r²SCAN predicts that wurtz-stannite CCdTS (elements: Cu and Sn) has a lowest E_f(Cu_Sn + Sn_Cu) of 2.18 eV.

HSE06 predicts that RbTaO3 [Pm-3m] has a calculated smallest direct gap of 3.93 eV.

r²SCAN predicts that the vanadium aluminum carbide V₃AlC₂ [#194] has a rigidity modulus of 163 GPa and an elastic modulus (E) of 389 GPa.

r²SCAN predicts that the (010) face of La₃Ir₂Ga₃ intermetallic [#63] has a r2SCAN molecular adsorption energy of CH₄ of -0.15 eV.

r²SCAN predicts that the scandium zirconium nitride ScZr₂N₃ [#186] has a magnetic moment per atom of 0.00 μB per atom.

r2SCAN+rVV10 predicts that the zinc gallium titanium nitride ZnGa₂TiN₄ [#121] has a magnetic moment per atom of 0.00 μB per atom.

r²SCAN predicts that Li2Y2B2TeO10 [P21/c] has a V/N of 11.3 A^3/atom.

HSE06 predicts that InAlO3 [C2/m] has a V/N of 11.8 A^3/atom.